Simulation summary

Formula & System & Method & Remark & Thermochemical threshold at 0 K [eV] \\
\hline
gas-phase ion-pair formation e⁻ + Al(C5Me5)Me → Al(C5Me5)⁺ + CH3⁻ + e⁻ & - & r²SCAN-D4//ωB97X-D3(BJ) & not checked against measurements & 8.08 \\
the gas-phase ion-pair formation e⁻ + SiMe(OH) → SiMe⁺ + OH⁻ + e⁻ & - & CCSD(T)//ωB97X-D3(BJ) & not checked against measurements & 10.48 \\
the gas-phase dissociative ionization e⁻ + AsH(vinyl) → As(vinyl)⁺ + H + 2 e⁻ & - & PBE0-D3(BJ)//ωB97X-D3(BJ) & not checked against measurements & 11.15 \\
fragmentation of a free In(OSiH$_3$) molecule into In⁺ + SiH$_3$O⁻ by inelastic electron scattering & - & CCSD(T)//ωB97X-D3(BJ) & not checked against measurements & 7.00 \\
the gas-phase dissociative electron attachment e⁻ + Ru(PhEt)(chd) → Ru(chd)⁻ + PhEt & PhEt: ethylbenzene, chd: 1,3-cyclohexadiene & r²SCAN-D4//ωB97X-D3(BJ) & not checked against measurements & 2.72 \\
gas-phase ion-pair process e⁻ + SnCl(OH)$_2$ → SnCl(OH)⁺ + OH⁻ + e⁻ & - & B2GP-PLYP-D3(BJ)//ωB97X-D3(BJ) & not checked against measurements & 9.75 \\
the gas-phase ion-pair formation e⁻ + SnHI2 → SnHI⁺ + I⁻ + e⁻ & - & r²SCAN-D4//ωB97X-D3(BJ) & not checked against measurements & 7.10 \\
the gas-phase dissociative electron attachment e⁻ + Pd(allyl)H → PdH + allyl⁻ & - & r²SCAN-D4//ωB97X-D3(BJ) & not checked against measurements & 1.87 \\
gas-phase dissociative ionization e⁻ + nBuNH2 → NH2CH2CH2⁺ (rearranged) + C2H5 + 2 e⁻ & parent molecule: butylamine & PBE0-D3(BJ)//ωB97X-D3(BJ) & - & 8.87 \\
the gas-phase dissociative ionization e⁻ + SiH3(StBu) → SiH3⁺ + StBu + 2 e⁻ & - & B2GP-PLYP-D3(BJ)//ωB97X-D3(BJ) & not checked against measurements & 11.58 \\
the gas-phase dissociative ionization e⁻ + RuF2Cl2 → RuF2Cl + Cl⁺ + 2 e⁻ & - & r²SCAN-D4//ωB97X-D3(BJ) & not checked against measurements; a ground state's spin is unsure & 15.53 \\
gas-phase dissociative electron attachment e⁻ + Ta(NtBu)Cl → TaCl⁻ + NtBu & - & r²SCAN-D4//ωB97X-D3(BJ) & not checked against measurements; includes a large, rough spin-orbit shift & 4.84 \\
capture of a free electron by vapor-phase Mo(CO)3(PF3) with dissociation to Mo(CO)2(PF3)⁻ + CO & - & PBE0-D3(BJ)//ωB97X-D3(BJ) & not checked against measurements & 0.27 \\
fragmentation of a free Zn(O$_2$CH) molecule into Zn⁺ + O$_2$CH⁻ by inelastic electron scattering & - & CCSD(T)//ωB97X-D3(BJ) & not checked against measurements & 8.17 \\
dissociative electron attachment to gas-phase TiH$_3$ yielding TiH$_2$⁻ + H & - & B2GP-PLYP-D3(BJ)//ωB97X-D3(BJ) & not checked against measurements; a ground state's spin is unsure & 1.96 \\
the gas-phase dissociative ionization e⁻ + ZrH2F → ZrHF + H⁺ + 2 e⁻ & - & ωB97M-V//ωB97X-D3(BJ) & not checked against measurements & 16.64 \\
gas-phase dissociative ionization e⁻ + TiF4(NCMe) → TiF4 + MeCN⁺ + 2 e⁻ & NCMe: acetonitrile & B2GP-PLYP-D3(BJ)//ωB97X-D3(BJ) & not checked against measurements & 12.61 \\
gas-phase electron-impact dissociative ionization TeO$_2$Cl + e⁻ → O⁺ + TeOCl + 2e⁻ & - & PBE0-D3(BJ)//ωB97X-D3(BJ) & not checked against measurements & 16.14 \\
gas-phase dissociative ionization e⁻ + Zn(nPr) → Zn + nPr⁺ (rearranged) + 2 e⁻ & - & CCSD(T)//ωB97X-D3(BJ) & not checked against measurements & 7.86 \\
dissociative electron attachment to gas-phase OCH$_3$ yielding CH$_3$⁻ + O & parent molecule: methoxy radical & ωB97M-V//ωB97X-D3(BJ) & not checked against measurements & 3.88 \\
gas-phase ion-pair formation e⁻ + GaMe3(OMe2) → GaMe3⁻ + Me2O⁺ + e⁻ & - & B2GP-PLYP-D3(BJ)//ωB97X-D3(BJ) & not checked against measurements & 10.57 \\
dissociative electron attachment to gas-phase V(O)H$_2$ yielding VH$_2$⁻ + O & - & ωB97M-V//ωB97X-D3(BJ) & not checked against measurements; unsure, as CCSD(T) disagrees & 5.28 \\
Cl⁻ production by DEA to gas-phase SbCl$_3$(OH$_2$) with SbCl$_2$(OH$_2$) as the neutral fragment & - & B2GP-PLYP-D3(BJ)//ωB97X-D3(BJ) & not checked against measurements & -0.12 \\
F-atom loss on electron ionization of gaseous RuF$_2$ (products: RuF⁺ + F + 2 e⁻) & - & ωB97M-V//ωB97X-D3(BJ) & not checked against measurements & 13.35 \\
gas-phase dissociative ionization e⁻ + Te(vinyl)2 → Te(vinyl)⁺ + C2H3 + 2 e⁻ & - & r²SCAN-D4//ωB97X-D3(BJ) & not checked against measurements & 10.60 \\
the gas-phase ion-pair formation e⁻ + TiFCl → TiF⁺ + Cl⁻ + e⁻ & - & PBE0-D3(BJ)//ωB97X-D3(BJ) & not checked against measurements & 8.37 \\
Br⁻ production by DEA to gas-phase CrBr$_3$ with CrBr$_2$ as the neutral fragment & - & ωB97M-V//ωB97X-D3(BJ) & not checked against measurements & -1.17 \\
gas-phase electron-impact dissociative ionization SbCl$_2$(NCO) + e⁻ → NCO⁺ + SbCl$_2$ + 2e⁻ & - & CCSD(T)//ωB97X-D3(BJ) & not checked against measurements & 15.09 \\
I⁻ production by DEA to gas-phase CF$_2$ClI with CF$_2$Cl as the neutral fragment & - & PBE0-D3(BJ)//ωB97X-D3(BJ) & not checked against measurements & -0.97 \\
gas-phase ion-pair formation e⁻ + Nb(NMe2)4 → Nb(NMe2)3⁺ + NMe2⁻ + e⁻ & - & r²SCAN-D4//ωB97X-D3(BJ) & not checked against measurements & 7.89 \\
gas-phase dissociative ionization e⁻ + Ni(acac)2 → Ni(acac) + acac⁺ (rearranged) + 2 e⁻ & acac: acetylacetonato & r²SCAN-D4//ωB97X-D3(BJ) & not checked against measurements; a ground state's spin is unsure & 12.53 \\
gas-phase ion-pair formation e⁻ + GaCl2(SMe) → GaCl2⁻ + SMe⁺ + e⁻ & - & B2GP-PLYP-D3(BJ)//ωB97X-D3(BJ) & not checked against measurements & 9.38 \\